LaLuO₃ [P3m1] by SevenNet-l3i5 (machine-learned potential) -> elastic stiffness constant C11 191.5 GPa, elastic stiffness constant C12 141.0 GPa, elastic stiffness constant C13 75.88 GPa, elastic stiffness constant C33 139.9 GPa, elastic stiffness constant C44 56.06 GPa
In₂AlGaSe₆ [R3] by MACE-MPA-0 (machine-learned potential) -> elastic stiffness constant C11 72.87 GPa, elastic stiffness constant C12 67.69 GPa, elastic stiffness constant C13 26.51 GPa, elastic stiffness constant C33 63.68 GPa, elastic stiffness constant C44 -6.69 GPa
FePtCdPb [P4mm] by SevenNet-l3i5 (machine-learned potential) -> elastic stiffness constant C11 104.4 GPa, elastic stiffness constant C12 107.8 GPa, elastic stiffness constant C13 106.5 GPa, elastic stiffness constant C33 127.5 GPa, elastic stiffness constant C44 16.42 GPa
ScPO₄ [I4̄] by MACE-MPA-0 (machine-learned potential) -> elastic stiffness constant C11 38.17 GPa, elastic stiffness constant C12 -9.93 GPa, elastic stiffness constant C13 7.89 GPa, elastic stiffness constant C33 35.78 GPa, elastic stiffness constant C44 -0.17 GPa